Computed values

formula, symmetry, system, method, result
Nb5Ta, "Cmmm, no. 65", -, TPSS, density of states N(E) averaged over approximately E_F ± 0.2 eV 1.479 states/eV per atom
In5PtZr, "P4/mmm, no. 123", -, HSE03, density of states N(E) averaged over approximately E_F ± 0.2 eV 0.357 states/eV per atom
ordered AgGaS0.5Te1.5, "P3m1, no. 156", -, rVV10, density of states N(E) averaged over approximately E_F ± 0.2 eV 0.744 states/eV per atom
ordered Ba0.5Sr0.5PtGe3, "Amm2, no. 38", "uniaxially strained by -1.5% along [001], zero transverse strain", r²SCAN+SOC, density of states N(E) averaged over approximately E_F ± 0.2 eV 0.307 states/eV per atom; E(ε) − E(0) 2.193 meV atom⁻¹; uniaxial stress σ (positive in tension) -2.276 GPa